We ran GGA-PBEsol on the bismuth platinum telluride BiPtTe (P2<sub>1</sub>3, #198) and found that its ω<sub>log</sub> is 8.1 meV, its London penetration depth λ<sub>L</sub> in the clean limit is 62 nm, its ξ<sub>clean</sub> is 542 nm, its superconducting gap anisotropy on the Fermi surface is 73 % and its λ⟨ω²⟩ is 57 meV².